DFT results

Crystal, Symmetry, Case, lab value, Method, Result
MgBaSe2, Cmcm, -, -, HSE06, calculated minimum direct band gap 3.078 eV
Ca2GeS3, P-3m1, on the lattice of Ca2SnS3, -, HSE06, calculated minimum direct band gap 2.608 eV
Zr3TiSSe7, P3m1, +0.5% biaxial strain in the (0001) plane, -, HSE06+D3, calculated minimum direct band gap 0.928 eV; elastic strain energy 0.577 meV per atom; mean in-plane stress (negative in compression) 0.707 GPa
aluminum arsenate, Cmmm, -, -, TASK, calculated minimum direct band gap 2.964 eV
Sr4SbCl5, Immm, on the lattice of Ba4SbCl5, -, evGW@r2SCAN, calculated minimum direct band gap 3.539 eV
Ca2NF, R-3m, -, -, r²SCAN, calculated minimum direct band gap 2.415 eV
InGaP2, Cmmm, at 1.5 GPa, "Ga0.5In0.5P (alloy, F-43m) at ambient pressure: band gap = 1.9 eV (298 K, direct, random alloy (disordered Ga/In))", r2SCAN+D3(BJ), calculated minimum direct band gap 1.445 eV
SbAsV2O8, P2, -, -, HSE06, calculated minimum direct band gap 3.407 eV